{"compound": "amorphous Ga-Zn oxide (Ga:Zn = 1:5)", "system": "Ga atom (neighbours O at 1.84, 1.89 and 1.91 Å; nearest metal Ga at 2.76 Å; 1.7 Å from the defect) with the most spin in its sphere at an O vacancy (charge +1; the missing O was bonded to 1 Ga and 3 Zn; nearest metals Ga at 1.7 Å, Zn at 2.0 Å, Zn at 2.6 Å, Zn at 2.8 Å and Ga at 3.2 Å)", "method": "r2SCAN meta-GGA", "remark": "not checked against measurements; a learned potential made the glass; this method's Ga and In couplings were 30 to 70% too small in two measured radicals; the isotropic part lacks core polarization; this form is never the stable one in HSE06", "isotropic component of the ⁶⁹Ga hyperfine coupling tensor [MHz]": 1988, "smallest-magnitude principal component of the ⁶⁹Ga HFC tensor [MHz]": 1914, "principal ⁶⁹Ga HFCC (middle in magnitude) [MHz]": 1916, "largest-magnitude principal value of the ⁶⁹Ga hyperfine tensor [MHz]": 2135}
{"compound": "amorphous Ga-Zn oxide (Ga:Zn = 1:1)", "system": "Ga atom (neighbours O at 1.82, 1.82, 1.85 and 1.88 Å; nearest metal Zn at 2.88 Å; 4.63 Å from the defect) at an O vacancy holding one H (charge 0; as H on metal; the missing O was bonded to 1 Ga and 2 Zn; nearest metals Ga at 1.7 Å, Zn at 2.0 Å, Zn at 2.1 Å, Ga at 2.9 Å and Zn at 3.3 Å)", "method": "r2SCAN meta-GGA", "remark": "not checked against measurements; a learned potential made the glass; it may ionize in a larger cell; this method's Ga and In couplings were 30 to 70% too small in two measured radicals; the isotropic part lacks core polarization; this form is never the stable one in HSE06", "isotropic component of the ⁶⁹Ga hyperfine coupling tensor [MHz]": 113, "smallest-magnitude principal component of the ⁶⁹Ga HFC tensor [MHz]": 110, "principal ⁶⁹Ga HFCC (middle in magnitude) [MHz]": 110, "largest-magnitude principal value of the ⁶⁹Ga hyperfine tensor [MHz]": 120}
{"compound": "amorphous Ga-Zn oxide (Ga:Zn = 5:1)", "system": "Ga atom (neighbours O at 1.78, 1.85, 1.86 and 1.88 Å; nearest metal Ga at 3.05 Å; 2.3 Å from the defect) at an O vacancy with two H 3.8 and 4.0 Å away (charge +1; as unbonded H and H on metal; the missing O was bonded to 3 Ga; the metals nearest to the vacant site are Ga at 1.7 Å, Ga at 2.1 Å, Ga at 2.5 Å, Ga at 3.0 Å and Ga at 3.4 Å)", "method": "HSE06 on r2SCAN geometries", "remark": "a learned potential made the glass; this method's Ga and In couplings were 30 to 70% too small in two measured radicals; the isotropic part lacks core polarization; this form is never the stable one in HSE06", "isotropic component of the ⁶⁹Ga hyperfine coupling tensor [MHz]": -105, "smallest-magnitude principal component of the ⁶⁹Ga HFC tensor [MHz]": -100, "principal ⁶⁹Ga HFCC (middle in magnitude) [MHz]": -107, "largest-magnitude principal value of the ⁶⁹Ga hyperfine tensor [MHz]": -109}
{"compound": "amorphous In-Ga-O with In:Ga = 1:2", "system": "Ga atom (neighbours O at 1.85, 1.85, 1.87 and 1.90 Å; nearest metal In at 2.97 Å; 3.08 Å from the defect) at an O vacancy holding one H (charge 0; as H on metal; the missing O was bonded to 3 Ga; nearest metals Ga at 1.6 Å, Ga at 2.2 Å, Ga at 2.6 Å, Ga at 2.8 Å and Ga at 3.1 Å)", "method": "LAK on r2SCAN geometries", "remark": "not checked against measurements; a learned potential made the glass; the isotropic part lacks core polarization; this form is never the stable one in HSE06", "isotropic component of the ⁶⁹Ga hyperfine coupling tensor [MHz]": 16.7, "smallest-magnitude principal component of the ⁶⁹Ga HFC tensor [MHz]": 15.4, "principal ⁶⁹Ga HFCC (middle in magnitude) [MHz]": 15.7, "largest-magnitude principal value of the ⁶⁹Ga hyperfine tensor [MHz]": 19.0}
{"compound": "amorphous In-Ga-Zn oxide (In:Ga:Zn = 1:3:2)", "system": "Ga atom (neighbours O at 1.80, 1.83 and 1.90 Å; H at 1.67 Å; nearest metal Ga at 3.15 Å; 1.67 Å from the defect) at an O vacancy holding one H (charge 0; as H on metal; the missing O was bonded to 2 Ga and 1 Zn; nearest metals Ga at 2.0 Å, Zn at 2.0 Å, Ga at 2.1 Å, Ga at 3.4 Å and Zn at 3.9 Å)", "method": "LAK on r2SCAN geometries", "remark": "not checked against measurements; a learned potential made the glass; the isotropic part lacks core polarization; this form is never the stable one in HSE06", "isotropic component of the ⁶⁹Ga hyperfine coupling tensor [MHz]": 141, "smallest-magnitude principal component of the ⁶⁹Ga HFC tensor [MHz]": 132, "principal ⁶⁹Ga HFCC (middle in magnitude) [MHz]": 133, "largest-magnitude principal value of the ⁶⁹Ga hyperfine tensor [MHz]": 158}
{"compound": "a-InGaZnO (In:Ga:Zn = 2:3:1)", "system": "Ga atom (neighbours O at 1.82, 1.84 and 1.85 Å; nearest metal In at 2.96 Å; 2.19 Å from the defect) at an O vacancy with one H 4.0 Å away (charge 0; as H on metal; the missing O was bonded to 2 In and 2 Ga; the metals nearest to the vacant site are In at 1.7 Å, Zn at 1.8 Å, Ga at 2.2 Å, Ga at 3.2 Å and Ga at 3.6 Å)", "method": "r2SCAN meta-GGA", "remark": "not checked against measurements; a learned potential made the glass; it may ionize in a larger cell; this method's Ga and In couplings were 30 to 70% too small in two measured radicals; the isotropic part lacks core polarization; this form is never the stable one in HSE06", "isotropic component of the ⁶⁹Ga hyperfine coupling tensor [MHz]": 625, "smallest-magnitude principal component of the ⁶⁹Ga HFC tensor [MHz]": 581, "principal ⁶⁹Ga HFCC (middle in magnitude) [MHz]": 588, "largest-magnitude principal value of the ⁶⁹Ga hyperfine tensor [MHz]": 707}
{"compound": "amorphous form of Ga2O3", "system": "Ga atom (neighbours O at 1.80, 1.82, 1.85 and 1.92 Å; nearest metal Ga at 2.93 Å; 2.25 Å from the defect) at an O vacancy with one H 2.1 Å away (charge 0; as H on metal; the missing O was bonded to 3 Ga; the metals nearest to the vacant site are Ga at 1.1 Å, Ga at 1.8 Å, Ga at 3.0 Å, Ga at 3.5 Å and Ga at 3.7 Å)", "method": "r2SCAN meta-GGA", "remark": "not checked against measurements; a learned potential made the glass; this method's Ga and In couplings were 30 to 70% too small in two measured radicals; the isotropic part lacks core polarization; this form is never the stable one in HSE06", "isotropic component of the ⁶⁹Ga hyperfine coupling tensor [MHz]": -24.4, "smallest-magnitude principal component of the ⁶⁹Ga HFC tensor [MHz]": -21.4, "principal ⁶⁹Ga HFCC (middle in magnitude) [MHz]": -25.7, "largest-magnitude principal value of the ⁶⁹Ga hyperfine tensor [MHz]": -26.2}
{"compound": "a-InGaZnO (In:Ga:Zn = 2:1:1)", "system": "Ga atom (neighbours O at 1.84, 1.92, 1.92 and 2.13 Å; H at 1.70 Å; nearest metal Zn at 3.08 Å; 1.69 Å from the defect) at an O vacancy holding one H (charge 0; as H on metal; the missing O was bonded to 1 In, 1 Ga and 1 Zn; nearest metals Ga at 1.7 Å, Zn at 1.9 Å, In at 2.5 Å, In at 3.7 Å and In at 3.9 Å)", "method": "LAK on r2SCAN geometries", "remark": "not checked against measurements; a learned potential made the glass; it may ionize in a larger cell; the isotropic part lacks core polarization; this form is never the stable one in HSE06", "isotropic component of the ⁶⁹Ga hyperfine coupling tensor [MHz]": 250, "smallest-magnitude principal component of the ⁶⁹Ga HFC tensor [MHz]": 238, "principal ⁶⁹Ga HFCC (middle in magnitude) [MHz]": 238, "largest-magnitude principal value of the ⁶⁹Ga hyperfine tensor [MHz]": 275}
{"compound": "non-crystalline InGaZnO4 formed by cooling at 270 kelvin per picosecond", "system": "Ga atom (neighbours O at 1.78, 1.83 and 1.88 Å; H at 2.08 Å; nearest metal In at 2.72 Å; 2.08 Å from the defect) at an O vacancy holding one H (charge 0; as H on metal; the missing O was bonded to 2 In and 1 Ga; nearest metals In at 2.0 Å, In at 2.1 Å, Ga at 2.2 Å, Ga at 3.4 Å and In at 3.5 Å)", "method": "r2SCAN meta-GGA", "remark": "not checked against measurements; a learned potential made the glass; the structure isn't a minimum in HSE06; this method's Ga and In couplings were 30 to 70% too small in two measured radicals; the isotropic part lacks core polarization; this form is never the stable one in HSE06", "isotropic component of the ⁶⁹Ga hyperfine coupling tensor [MHz]": 464, "smallest-magnitude principal component of the ⁶⁹Ga HFC tensor [MHz]": 427, "principal ⁶⁹Ga HFCC (middle in magnitude) [MHz]": 434, "largest-magnitude principal value of the ⁶⁹Ga hyperfine tensor [MHz]": 532}
{"compound": "amorphous Ga-Zn oxide (Ga:Zn = 2:1)", "system": "Ga atom (neighbours O at 1.82, 1.87, 1.88 and 1.88 Å; nearest metal Ga at 2.87 Å; 2.18 Å from the defect) at an O vacancy holding two H (charge +1; as H2; the missing O was bonded to 2 Ga and 2 Zn; nearest metals Ga at 2.2 Å, Ga at 2.3 Å, Zn at 2.3 Å, Zn at 2.4 Å and Zn at 3.4 Å)", "method": "HSE06 on r2SCAN geometries", "remark": "not checked against measurements; a learned potential made the glass; this method's Ga and In couplings were 30 to 70% too small in two measured radicals; the isotropic part lacks core polarization; this form is never the stable one in HSE06", "isotropic component of the ⁶⁹Ga hyperfine coupling tensor [MHz]": 25.8, "smallest-magnitude principal component of the ⁶⁹Ga HFC tensor [MHz]": 22.5, "principal ⁶⁹Ga HFCC (middle in magnitude) [MHz]": 22.9, "largest-magnitude principal value of the ⁶⁹Ga hyperfine tensor [MHz]": 32.0}
{"compound": "amorphous In-Ga-O with In:Ga = 2:1", "system": "Ga atom (neighbours O at 1.84, 1.86, 1.87 and 2.18 Å; H at 2.05 Å; nearest metal Ga at 2.89 Å; 1.92 Å from the defect) at an O vacancy holding one H (charge 0; as H on metal; the missing O was bonded to 2 In and 2 Ga; nearest metals Ga at 1.9 Å, Ga at 2.1 Å, In at 2.2 Å, In at 2.6 Å and Ga at 3.4 Å)", "method": "HSE06 on r2SCAN geometries", "remark": "not checked against measurements; a learned potential made the glass; the structure isn't a minimum in HSE06; it may ionize in a larger cell; this method's Ga and In couplings were 30 to 70% too small in two measured radicals; the isotropic part lacks core polarization; this form is never the stable one in HSE06", "isotropic component of the ⁶⁹Ga hyperfine coupling tensor [MHz]": 302, "smallest-magnitude principal component of the ⁶⁹Ga HFC tensor [MHz]": 286, "principal ⁶⁹Ga HFCC (middle in magnitude) [MHz]": 287, "largest-magnitude principal value of the ⁶⁹Ga hyperfine tensor [MHz]": 334}
{"compound": "amorphous In-Ga-O with In:Ga = 1:5", "system": "Ga atom (neighbours O at 1.85, 1.85, 1.87, 2.02 and 2.35 Å; nearest metal Ga at 2.76 Å; 4.1 Å from the defect) at an O vacancy with one H 2.1 Å away (charge 0; as H on metal; the missing O was bonded to 3 Ga; the metals nearest to the vacant site are Ga at 1.7 Å, Ga at 2.2 Å, Ga at 2.4 Å, Ga at 3.2 Å and Ga at 3.4 Å)", "method": "HSE06 on r2SCAN geometries", "remark": "not checked against measurements; a learned potential made the glass; this method's Ga and In couplings were 30 to 70% too small in two measured radicals; the isotropic part lacks core polarization; this form is never the stable one in HSE06", "isotropic component of the ⁶⁹Ga hyperfine coupling tensor [MHz]": 47.4, "smallest-magnitude principal component of the ⁶⁹Ga HFC tensor [MHz]": 45.6, "principal ⁶⁹Ga HFCC (middle in magnitude) [MHz]": 46.1, "largest-magnitude principal value of the ⁶⁹Ga hyperfine tensor [MHz]": 50.6}
{"compound": "amorphous In-Ga-O with In:Ga = 1:1", "system": "Ga atom (neighbours O at 1.87, 1.88, 1.88, 1.93 and 2.11 Å; nearest metal Ga at 3.12 Å; 5.09 Å from the defect) at an O vacancy with one H 3.4 Å away (charge 0; as H on metal; the missing O was bonded to 3 In and 1 Ga; the metals nearest to the vacant site are In at 1.6 Å, Ga at 2.2 Å, In at 2.3 Å, In at 3.3 Å and Ga at 3.6 Å)", "method": "r2SCAN meta-GGA", "remark": "not checked against measurements; a learned potential made the glass; this method's Ga and In couplings were 30 to 70% too small in two measured radicals; the isotropic part lacks core polarization; this form is never the stable one in HSE06", "isotropic component of the ⁶⁹Ga hyperfine coupling tensor [MHz]": 26.6, "smallest-magnitude principal component of the ⁶⁹Ga HFC tensor [MHz]": 24.6, "principal ⁶⁹Ga HFCC (middle in magnitude) [MHz]": 25.0, "largest-magnitude principal value of the ⁶⁹Ga hyperfine tensor [MHz]": 30.2}
{"compound": "amorphous Ga-Zn oxide (Ga:Zn = 1:2)", "system": "Ga atom (neighbours O at 1.81, 1.85, 1.86 and 1.91 Å; nearest metal Zn at 2.77 Å; 4.57 Å from the defect) at an O vacancy holding one H (charge 0; as H on metal; the missing O was bonded to 2 Ga and 1 Zn; nearest metals Ga at 1.7 Å, Ga at 2.0 Å, Zn at 2.1 Å, Zn at 2.5 Å and Zn at 3.4 Å)", "method": "r2SCAN meta-GGA", "remark": "not checked against measurements; a learned potential made the glass; this method's Ga and In couplings were 30 to 70% too small in two measured radicals; the isotropic part lacks core polarization; this form is never the stable one in HSE06", "isotropic component of the ⁶⁹Ga hyperfine coupling tensor [MHz]": 55.4, "smallest-magnitude principal component of the ⁶⁹Ga HFC tensor [MHz]": 53.3, "principal ⁶⁹Ga HFCC (middle in magnitude) [MHz]": 53.8, "largest-magnitude principal value of the ⁶⁹Ga hyperfine tensor [MHz]": 59.1}